amorphous gallium-zinc oxide (2:1 Ga:Zn), O atom (bonded to 2 Ga and 1 Zn; 3.02 Å from the defect) at an O vacancy holding one H (charge +1; as H on metal; the missing O was bonded to 3 Ga; nearest metals Ga at 1.7 Å, Ga at 2.1 Å, Ga at 3.0 Å, Ga at 3.0 Å and Zn at 3.1 Å); DFT (r2SCAN) (remark: not checked against measurements; a learned potential made the glass; without the cell's charged background, about 0.2 eV higher per unit of positive charge; with the core hole its sign may differ); ΔEB(O 1s, initial state) with respect to the pristine-film O average: 0.06 eV; initial-state oxygen 1s core-electron binding energy minus that of the same atom without the defect: 0.01 eV
zinc-blende SiGe in F-43m, (O_i + B_Si) complex, an ordered alloy, charge -1, C1 but nearly Cs symmetry, atom: the defect's O, with 1 Si and 1 Ge as neighbours; DFT (r2SCAN) (remark: the structure may be metastable in r2SCAN); largest wavenumber from the one-atom partial Hessian (rest of the lattice frozen): 920 cm⁻¹; second-highest vibrational wavenumber from the single-atom partial Hessian (all other atoms frozen): 265 cm⁻¹; lowest principal Einstein frequency of the atom with the rest of the lattice held fixed: 126 cm⁻¹